Simulation summary

Formula; Symmetry; Method; Net magnetic moment [μB per atom]
ReFePdNi5; P4/mmm; PBEsol; 0.57
Mg4MnO6; R-3c; r2SCAN; 0.00